First-principles data

r2SCAN+rVV10 predicts that the reaction OH* + PhPO3H2 → C6H6O3P* + H2O (PhPO3H2 = phenylphosphonic acid) on methylated amorphous SiO₂ with 2.8 Si-CH₃/nm² and 1.4 OH/nm² (model of SiOCH) (1.45 nm² supercell) (remark: not checked against measurements; one patch of a glass that a learned potential made; the slab may have a lower form) has a reaction energy from the separated reactants to the adsorbed products of -0.83 eV, a reaction energy including product desorption, relative to the separated reactants of -0.34 eV, a reaction energy from the separated reactants to the separated products, with the surface annealed of -0.53 eV and a desorption energy of the gaseous by-product of 0.49 eV.